DFT results

MACE-MPA-0+D3(BJ) (machine-learned potential) predicts that monoclinic CuSbI4 (P2/m) (remark: without LO-TO splitting) has a maximum zone-center phonon frequency (no LO-TO splitting) of 169 cm-1.
PBEsol gives rhombohedral Al2PSb (R3m) (shear strain of +1.2% between the [1-100] and [11-20] directions) (remark: without LO-TO splitting) a maximum zone-center phonon frequency (no LO-TO splitting) of 418 cm-1.
PET-OMAD-S (machine-learned potential) gives rhombohedral ScAlN2 (R-3m) (remark: without LO-TO splitting) a maximum zone-center phonon frequency (no LO-TO splitting) of 675 cm-1.
PBEsol+D3 gives monoclinic MgCdCl4 (P2/m) (remark: without LO-TO splitting) a maximum zone-center phonon frequency (no LO-TO splitting) of 326 cm-1.
SevenNet-0 (machine-learned potential) gives Al4TaC4 (P-3m1) (remark: without LO-TO splitting) a maximum zone-center phonon frequency (no LO-TO splitting) of 819 cm-1.
MACE-MPA-0 (machine-learned potential) predicts that W2GeSiO8 (Cmmm) (remark: without LO-TO splitting) has a maximum zone-center phonon frequency (no LO-TO splitting) of 799 cm-1.
PET-OMat-S (machine-learned potential) predicts that trigonal Mg3CdZn2Te6 (P3m1) (remark: without LO-TO splitting) has a maximum zone-center phonon frequency (no LO-TO splitting) of 271 cm-1.
PET-MAD-S 1.6 (machine-learned potential) predicts that YSc (P-6m2) (+2.4% biaxial strain in the (0001) plane, other dimensions held) (remark: without LO-TO splitting) has a maximum zone-center phonon frequency (no LO-TO splitting) of 163 cm-1.
GFN1-xTB (tight binding) predicts that monoclinic NbPtSe4 (P2/m) (remark: without LO-TO splitting) has a maximum zone-center phonon frequency (no LO-TO splitting) of 208 cm-1.
SevenNet-l3i5 (machine-learned potential) gives monoclinic CdZnW2O8 (P2) (remark: without LO-TO splitting) a maximum zone-center phonon frequency (no LO-TO splitting) of 830 cm-1.
SevenNet-l3i5 (machine-learned potential) predicts that rhombohedral Hf7NbC4 (R3m) (remark: without LO-TO splitting) has a maximum zone-center phonon frequency (no LO-TO splitting) of 638 cm-1.
PET-MAD-S 1.6+D3(BJ) (machine-learned potential) predicts that monoclinic SnPtS4 (P2/m) (remark: without LO-TO splitting) has a maximum zone-center phonon frequency (no LO-TO splitting) of 338 cm-1.
SevenNet-l3i5+D3(BJ) (machine-learned potential) predicts that monoclinic Hf3TiS8 (P2/m) (remark: without LO-TO splitting) has a maximum zone-center phonon frequency (no LO-TO splitting) of 352 cm-1.
SevenNet-0 (machine-learned potential) predicts that monoclinic Sc6GaN7 (C2/m) (remark: without LO-TO splitting) has a maximum zone-center phonon frequency (no LO-TO splitting) of 656 cm-1.
PET-MAD-S 1.6 (machine-learned potential) predicts that trigonal GaAlBN3 (P3m1) (under 10 GPa) (remark: without LO-TO splitting) has a maximum zone-center phonon frequency (no LO-TO splitting) of 1152 cm-1.
MEAM (force field) gives B2 nickel monoaluminide (Pm-3m) ((001) biaxial strain, ε = -1%) (remark: without LO-TO splitting) a maximum zone-center phonon frequency (no LO-TO splitting) of 313 cm-1.